First-principles data

## CuHf₂Ir₃Si₄ [P4̄m2, No. 115]
PET-OMat-S (machine-learned potential) results
remark: without LO-TO splitting
highest Γ-point phonon frequency: 439 1/cm

## ZrVN2 [P3m1], +2% biaxial strain in the (0001) plane, other dimensions held
DFT-r2SCAN results
average nearest-neighbor distance ⟨dNN⟩: 2.188 Å
shortest bond length from Zr to its first coordination sphere: 2.239 Å
maximum first-shell bond length around zirconium: 2.297 Å

## AgBrCuI [P3m1, No. 156]
QSGW results
calculated minimum direct band gap: 3.005 eV

## MgCdSn4O6 [Pm], -2% biaxial strain in the (001) plane
rev-vdW-DF2 results
total energy per atom referenced to zero strain: 2.115 meV/atom
mean biaxial stress (tension positive): -0.796 GPa